Computed values

| Crystal | Symmetry | Functional | Density of states within about 0.4 eV of the Fermi level [states/eV per atom] |
|---|---|---|---|
| MoO$_{12}$Re$_3$ | P4/mmm | DFT-LDA | 0.203 |